Calculated properties

formula; space group; system; functional; remark; result
monoclinic Ca8PtIn2(001) slab; C2/m, No. 12; 13.5-Å-thick slab; HSE06 hybrid DFT; -; work function Φ 2.93 eV
YWN3; C2/m; -; DFT (PBEsol); -; "Hill shear modulus 69.25 GPa; Hill-averaged Young's modulus 181.8 GPa; Voigt-Reuss-Hill Poisson ratio ν_VRH 0.313; speed of sound (longitudinal, polycrystalline) 5.860 km/s; polycrystalline shear wave velocity 3.059 km/s"
CsNaTlBi; R3m; neutral Na vacancy, 32-atom cell, from the pure elements; r2SCAN meta-GGA; -; energy of formation 1.19 eV
tetragonal Au4InSnSb2(100) slab; I4/mmm, No. 139; 11.3-Å-thick slab; MACE-MPA-0 (machine-learned potential); -; surface energy σ 0.30 J/m^2
hexagonal Fe2Co3; P-6m2, No. 187; -; HSE06 hybrid DFT; -; "electronic density of states near the Fermi level (within about 0.4 eV) 0.403 states/eV per atom; spin polarization near EF -43.80 %; maximum local spin moment 3.266 Bohr magnetons"
Sc5SiSe4; I4/m; (100) surface, 4.3 Å film; HSEsol; -; calculated energy band gap 0.00 eV
Sn4GeS4Se; Cm; neutral S vacancy (site 2 of 4), 30-atom cell, from the pure elements; DFT-LDA; doubtful: it includes the strain energy of another functional's geometry; energy of formation 2.31 eV
trigonal InSiTe3; P-31m, No. 162; Bi_Si, 1 out of 6; r²SCAN+rVV10; -; substitution energy E_sub 1.27 eV
Fe5Ga2Al; I4/mmm; -; r2SCAN meta-GGA; doubtful: it includes the strain energy of another functional's geometry; ΔHf -0.03 eV/atom
monoclinic Mg5Zn3O8; P2/m, No. 10; neutral Vac_O (site 4 of 4), 32-atom simulation cell; HSE06 hybrid DFT; -; "calculated largest energy gap near the Fermi level 2.626 eV; calculated energy of the lowest unoccupied state relative to the highest occupied state 2.626 eV"
monoclinic Ca2OsInO6; P2_1/c, No. 14; neutral Vac_Ca, 40-atom simulation cell; DFT (PBEsol); not the ground state; calculated energy of the lowest unoccupied state relative to the highest occupied state 0.000 eV
monoclinic Sb8Te3; C2/m, No. 12; I_Te (6-fold site), 1 out of 9; DFT-LDA; -; electronic density of states near the Fermi level (within about 0.4 eV) 0.329 states/eV per atom